| Formula | Symmetry | Functional | Mean bond length at the S site for 5-fold coordination [angstrom] |
|---|---|---|---|
| Ge2Sb2S2Te3 | Cm, No. 8 | PBEsol | 2.830 |
| Ge2Sb2Se2S3 | Cm, No. 8 | PBE | 2.819 |